Computed values

Q: What does HSE give for ordered MgS0.5Se0.5 (R-3m)?
A: The theoretical smallest direct gap is 3.740 eV.

Task: estimate the HSE result for In4GaAsP4 (Imm2).
Answer: theoretical smallest direct gap 1.214 eV and hole mass (harmonic mean over directions) 0.172 m_e

Q: What does HSE give for TaMnCoAl (F-43m)?
A: The theoretical smallest direct gap is 1.561 eV.

Q: What does HSEsol give for ordered In0.5Ga0.5Te (P3m1) (+1.2% biaxial strain parallel to (0001))?
A: The theoretical smallest direct gap is 0.560 eV.

Task: estimate the DD-RSH-CAM result for Mg2CdZnTe4 (Cm).
Answer: theoretical smallest direct gap 2.745 eV

Q: What does HSE give for chalcopyrite zinc silicon phosphide (I-42d) (under biaxial strain of +2% in the (100) plane, other dimensions fixed)?
A: The theoretical smallest direct gap is 2.168 eV.
Measurements on unstrained ZnSiP2 (chalcopyrite, I-42d) find a smallest direct gap of 2.96 eV (298 K, at Gamma).

Task: estimate the PBEsol+D3(BJ) result for RbClF (I4/mmm).
Answer: theoretical smallest direct gap 2.921 eV

Task: estimate the HSE result for In3GaP3As (Amm2) (+3% biaxial strain parallel to (001)).
Answer: theoretical smallest direct gap 0.885 eV, energy relative to the unstrained cell 13.49 meV/atom and mean in-plane stress, positive in tension 2.800 GPa